{"compound": "Cl substituting for Co at the Σ5 (310)[001] symmetric tilt grain boundary in fluorite CoSi2", "system": "substituting on the most compressed Co site, one solute atom per 0.89 nm²", "method": "r2SCAN", "remark": "not checked against measurements", "E_seg relative to a substitutional site in bulk CoSi₂ (negative if bound) [eV]": 1.22}